Within DFT (PBEsol), Al4BSb2As3 (Imm2) is found to have a mass density of 4.203 g cm⁻³, an average distance from each atom to its closest neighbor of 2.385 angstrom, a unit cell dimension a of 3.996 angstrom, a lattice parameter b of 20.20 angstrom, a c of 5.747 angstrom and a mean nearest-neighbor distance dNN(Sb) of 2.277 angstrom.